{"compound": "surface-hydroxylated m-HfO2(001) (7.6 OH_br/nm²)", "system": "surface Hf atom (bonded to 6 O, and to F of the adsorbate; 1.1 Å below the adsorbate-free surface's top heavy atom) beside intact adsorbed HF, coverage 0.95 per nm²", "method": "r2SCAN ΔSCF on r2SCAN+rVV10 geometries", "remark": "its lab check passed, but had no case like this; at best metastable, as a reacted form is lower; less sure for a transition metal in a compound", "XPS chemical shift of Hf 4f7/2 from the substrate component [eV]": 0.22, "Hf 4f7/2 core-level shift excluding final-state screening, relative to the same line of the substrate [eV]": -0.03, "screening component of the substrate-referenced hafnium 4f7/2 binding-energy shift [eV]": 0.25}